Computed values

Compound	Symmetry	Case	Theory	Remark	Result
SnZrBa₂O₆	P4/mmm	neutral zirconium vacancy defect (VZr), 40-atom cell	GGA-PBE	-	average outward relaxation of the first-neighbor shell around the defect 0.127 Å; maximum displacement of a host atom from its unrelaxed position 0.172 Å
W₂MoS₆	Cm	-	r2SCAN+D3(BJ)	doubtful	electron band mass 0.52 mₑ
RuHfSr₂O₆	I4/m	-	PW91	-	net spin moment 0.20 μ_B/atom
Zn6STe5	P1	-	HSE06@PBE	-	theoretical electronic band gap 2.02 eV
Bi₃NiPt₂Lu₃(010)	Imm2	6.9 Å film	PET-OMat-S+D3(BJ) (machine-learned potential)	-	specific surface energy 1.39 J/m²
WN	P63mc	(10-10) surface, 5.0 Å film	r2SCAN meta-GGA	doubtful	electronic DOS in a window of about ±0.4 eV centered on the Fermi energy 0.708 states/eV per atom
ZrC (zirconium monocarbide)	-	(110) thin film, about 8 Å thick, with Hf for the outermost Zr	PBE+rVV10L	-	electronic DOS in a window of about ±0.2 eV centered on the Fermi energy 0.486 states/eV per atom
fluorite-type lutetium dihydride	-	-	r2SCAN+rVV10	-	electronic DOS in a window of about ±0.4 eV centered on the Fermi energy 0.182 states/eV per atom